ordered In2Se2.5S0.5 in #44
functional: DFT (r2SCAN)
V/N: 26.5 Å³/atom

MnFe3Al4 in #123
functional: DFT (r2SCAN)
ΔHf: -0.26 eV atom⁻¹

Pb26BeS27 in R3m
functional: DFT (r2SCAN)
V/N: 26.6 Å³/atom

Cu2AlBTe4 in #82
functional: DD-RSH-CAM with spin-orbit coupling
calculated DD-RSH-CAM direct–fundamental gap difference Eg,dir − Eg: 0.25 eV

Ni2RhCu in #123
functional: DFT (r2SCAN)
ρ: 10.07 g/cm3
signed distance to the hull of all other phases (positive above): 41 meV/atom
cohesive energy per atom: 4.62 eV atom⁻¹
density of states at the Fermi energy: 0.62 per eV per atom

CsHg2AuSi2Te6 in #13, (021) slab
functional: r²SCAN+rVV10
surface energy per unit area: 0.16 J/m^2

CoMnScSbO6 in R3
functional: DFT (r2SCAN)
net magnetization: 0.20 Bohr magnetons per atom

Mn12P23N in P1
functional: DFT (r2SCAN)
ρ: 4.73 g/cm3
cohesive energy per atom: 3.74 eV atom⁻¹

Y3O4 in #164
functional: r²SCAN+rVV10
remark: the magnetic order is undecided
largest atomic magnetic moment: 0.05 μ_B
magnetisation μ0M: 0.09 T
magnitude of the spin polarization at the Fermi level: 56 %

CdZnSn2N4 in #82
functional: r²SCAN+rVV10
V/N: 14.4 Å³/atom

Pt3Cu5 in P63/mmc
functional: DFT (r2SCAN)
ρ: 14.24 g/cm3
signed distance to the hull of all other phases (positive above): 40 meV/atom
cohesive energy per atom: 4.69 eV atom⁻¹
density of states at the Fermi energy: 0.45 per eV per atom

(NH4)3CuAl4(NH3)F16 in #1
functional: DFT (r2SCAN)
ρ: 2.67 g/cm3
signed distance to the hull of all other phases (positive above): 36 meV/atom
cohesive energy per atom: 4.25 eV atom⁻¹

Hg2TlI in #63
functional: r²SCAN+rVV10
net magnetization: 0.00 Bohr magnetons per atom

BaAu4 in #194
functional: DFT (r2SCAN)
net magnetization: 0.00 Bohr magnetons per atom

Bi2Ge2S7 in #1
functional: r²SCAN+rVV10
shear modulus μ: 10 GPa
modulus of elasticity: 24 GPa

Tl2ZnCl4 in #62, (102) slab
functional: r²SCAN+rVV10
surface energy per unit area: 0.24 J/m^2